First-principles data

With HSEsol+SOC, we obtain for In4AuAg in P4/mmm (on the lattice of NiAuIn4) an electronic density of states near the Fermi level (within about 0.2 eV) of 0.307 states/eV per atom.